Calculated properties

When a (100) slab of Fe7Ni3 (~13 Å thick ({110} of the parent cubic lattice), outermost Fe replaced by Ru) is calculated with HSE, the density of states within about 0.2 eV of the Fermi level is 0.396 states/eV per atom, the spin polarisation near the Fermi level is -37.55 % and the largest spin moment on one atom is 3.201 μB.

We ran GGA-PBEsol on the v_Rb^{0} defect in RbKMnF6 in F-43m, cubic (36 atoms/cell) and found that its calculated widest gap near the Fermi level is 2.270 eV and its calculated gap between filled and empty levels is 0.000 eV.

We ran PET-OMAD-S (machine-learned potential) on the Sb_Si defect in LiNi2Si in Fm-3m, cubic (1-in-8 replacement) and found that its substitution energy is 1.20 eV.

We ran GGA-PBEsol on Ca2Pd in P-62m, hexagonal and found that its bulk modulus is 42 GPa.

When the (110) surface of Fe5GaAl4 in P4/mmm (6.0 Å film) is calculated with HSE, the density of states within about 0.2 eV of the Fermi level is 0.207 states/eV per atom, the spin polarisation near the Fermi level is 18.66 % and the largest spin moment on one atom is 2.890 μB.

When an isolated sheet of Pt2SSe3 in P21/m, monoclinic (2-layer stack) is calculated with HSE06+D3(BJ) (remark: doubtful: this k-mesh is coarse for a metal), the ionization potential is 5.63 eV.

When the Se_O defect (site 2 of 2) in six-layer hexagonal BaRuO3 (1-in-18 replacement) is calculated with GGA-PBEsol, the substitution energy is 4.05 eV.

When the (0001) surface plane of Ti3In2 in R-3m, rhombohedral (14.6 Å thick film) is calculated with PBEsol+DMFT, the calculated band gap is 0.00 eV.

When the (11-20) surface plane of LaMnSbO6 in P312, trigonal (10.2 Å thick film) is calculated with r²SCAN, the ionization potential is 6.35 eV.

When the v_Si^{0} defect (site 6 of 7) in Ti3WGeSi7 in P2, monoclinic (36 atoms/cell) is calculated with HISS, the density of states within about 0.4 eV of the Fermi level is 0.281 states/eV per atom.

When a neutral Pt vacancy (site 3 of 3) in Ca2Pt4Ga3Al in P-4m2 (30-atom cell, from the pure elements) is calculated with GGA-PBEsol, the defect formation energy is 2.62 eV.

When YFe4As2 in P42/mnm, tetragonal is calculated with r²SCAN (remark: doubtful), the bulk modulus is 125 GPa.

We ran GGA-PBEsol on the (010) surface plane of MgCd2Zn2S5 in Cm, monoclinic (3.9 Å thick film) and found that its ionization potential is 6.16 eV.

When the (11-20) surface plane of YGaN2 in P3m1, trigonal (5.3 Å thick film) is calculated with HSEsol, the calculated band gap is 2.04 eV.

We ran r²SCAN on a neutral Sc vacancy in Sc2IrNi3 in R-3m (24-atom cell, from the pure elements) and found that its defect formation energy is 2.47 eV.

When a neutral Al-on-Zn antisite in Ca4ZnAl in P4/mmm (24-atom cell, from the pure elements) is calculated with r²SCAN+D3(BJ) (remark: doubtful), the defect formation energy is 0.11 eV.

When the Ge_Si^{0} defect (site 3 of 4) in Si2CGe in Pmc21, orthorhombic (32 atoms/cell) is calculated with GGA-PBEsol, the density of states within about 0.4 eV of the Fermi level is 0.126 states/eV per atom.

When BaSb3 in C2/m, monoclinic is calculated with SOGGA, the density of states within about 0.4 eV of the Fermi level is 0.262 states/eV per atom.

We ran MS-PBEl on the (10-10) surface plane of Cr2Al in P-3m1, trigonal (14.1 Å thick film) and found that its work function is 3.76 eV.

We ran HSE on the v_Ga^{0} defect (5-fold site) in Ba2AuGa3Ge4 in P-4m2, tetragonal (pure-element reservoirs, 40-atom supercell) (remark: doubtful: it includes the strain energy of another functional's geometry) and found that its defect formation energy is 1.22 eV.

When the Bi_Cr defect in L12 CrPt3 in Pm-3m, cubic (1-in-8 replacement) is calculated with HSE (remark: doubtful), the net spin moment of the cell is 24.27 μB.

When the v_Ta^{0} defect in TaMo2 in I4/mmm, tetragonal (27 atoms/cell) is calculated with r²SCAN, the mean outward shift of the defect site's first shell of neighbours is -0.015 Å and the largest shift of a host atom is 0.020 Å.

We ran HSE06+D3 on a sheet of ZrSnS4 in C2/c (2 layers) and found that its mean electron mass is 0.47 electron masses.

We ran GGA-PBEsol on corundum-type V2O3 in R-3c, rhombohedral and found that its density of states within about 0.4 eV of the Fermi level is 0.518 states/eV per atom, its spin polarisation near the Fermi level is 23.02 % and its largest spin moment on one atom is 1.013 μB. Measurements on it find an ordered moment of 1.2 μB (for V).

We ran r²SCAN+D3(BJ) on the (001) surface plane of TaRhSi in Pnma, orthorhombic (10.9 Å thick film) and found that its calculated band gap is 0.00 eV.

When a (100) slab of BaPdGe3 (~9 Å thick, outermost Pd replaced by Pt) is calculated with GGA-PBEsol, the work function is 3.84 eV.

When V5W11 in P4/mmm is calculated with v2-sregTM, the density of states within about 0.4 eV of the Fermi level is 0.516 states/eV per atom.

We ran HISS on the (001) surface plane of LiCaAs in Pnma, orthorhombic (11.8 Å thick film) and found that its calculated band gap is 1.42 eV.

When the (010) surface of YbBr2 in Pbcn (8.1 Å film) is calculated with TM (remark: 4f levels left out), the electron affinity is 2.81 eV.

We ran r²SCAN+D3(BJ) on the v_Te^{0} defect (site 5 of 6) in MgCd6SeTe6 in R3m, rhombohedral (42 atoms/cell) and found that its calculated widest gap near the Fermi level is 1.096 eV and its calculated gap between filled and empty levels is 1.096 eV.

We ran r²SCAN on the (110) surface plane of Mg2YNi in Cmcm, orthorhombic (11.1 Å thick film) and found that its mean distance to the nearest neighbour is 2.659 Å, its distance between the film's outermost nuclei is 10.12 Å and its shortest distance between two atoms is 2.556 Å.

When Li4Cd2Si2SeS5Te2 in P1, triclinic is calculated with MACE-MPA-0 (machine-learned potential), the energy of formation is -0.82 eV per atom.